Computed values

crystal, case, method, remark, Hf-177 isotropic HFCC [MHz], ¹⁷⁷Hf anisotropic hyperfine parameter b (A∥ = a + 2b) [MHz]
baddeleyite-type HfO₂, "nearest-neighbor v_O–v_O pair, charge -1, spin 1/2, on the O site with 4 Hf at a mean 2.20 Å and the O site with 4 Hf at a mean 2.20 Å, about Ci symmetry, nucleus: Hf with 6 O at 2.05 to 2.26 Å, 3.42 Å from the atom with the most spin, mean of 2 alike", r²SCAN on HSE06 geometries, "hardly checked against measurements for such a metal; the orbital term is left out, and may be large; the isotropic part lacks core polarization", 3.91, 1.11